PBEsol gives the (110) surface of NaBH4 (P42/nmc) (9.0 Å film) an electron affinity of 0.90 eV.